According to mBJ, β-stannous selenide (uniaxially strained by +2% along [001], zero transverse strain) has a harmonic mean of the directional hole effective masses of 0.135 m₀. When unstrained SnSe (orthorhombic, distorted NaCl, Pnma) is measured, the hole mass is 0.15 m_e.
According to AM05, Ga7P3As3Sb (Imm2) has a harmonic mean of the directional hole effective masses of 0.138 m₀.
At the mBJ level, HgZnCdMgTe4 (Pmm2) (uniaxial strain ε = -1% along [010]) shows a harmonic mean of the directional hole effective masses of 0.350 m₀.
At the DFT-LDA level, CHN5O3 (Cc) (uniaxial strain ε = -0.8% along [001]) (remark: doubtful) shows a harmonic mean of the directional hole effective masses of 4.172 m₀.